Compound, Space group, Case, Functional, Result
La2Pt4AlSi3, C222, "neutral Pt monovacancy (V_Pt) (site 3 of 3), 30-atom simulation cell", HISS, density of states within about 0.4 eV of the Fermi level 0.416 states/eV per atom
CoPt3, Pmmm, "Zn substituting for Pt (next to 4 Co and 8 Pt), 16.7% Zn", OFR2, density of states within about 0.4 eV of the Fermi level 0.979 states/eV per atom; spin polarisation near the Fermi level -39.34 %; net spin moment of the cell 4.923 μB; largest spin moment on one atom 1.956 μB
Ti2Ni2Cu2InAl, P-4m2, -, r2SCAN meta-GGA, density of states within about 0.4 eV of the Fermi level 0.489 states/eV per atom
Ta2W2Se7Te, Pm, "Nb dopant on a Ta site (Nb_Ta) (next to 5 Se and 1 Te), site fraction 1/4", rVV10, density of states within about 0.4 eV of the Fermi level 0.513 states/eV per atom